WCr₂PtN in P4/mmm, no. 123, neutral interstitial C, 40-atom cell by PBEsol+DMFT -> largest lasting moment of a d shell in the paramagnet 0.778 μB, largest instantaneous moment of a d shell 2.157 μB
In2GaAlAs4 in I-42m, Si substituting for Ga, 1 in 5 by LDA -> computed gap between filled and empty levels 0.000 eV